DFT results

crystal; space group; system; theory; Seebeck coefficient α for a doping density of 1e+18/cm³ at 600 K [μV/K]; Seebeck coefficient α for a doping density of 1e+19/cm³ at 600 K [μV/K]; Seebeck coefficient α for a doping density of 1e+20/cm³ at 600 K [μV/K]; Seebeck coefficient α for a doping density of 1e+21/cm³ at 600 K [μV/K]
monoclinic La2 O11 Te4; C2/c; electrons in the conduction band; HSE06 + SOC; -709; -510; -313; -124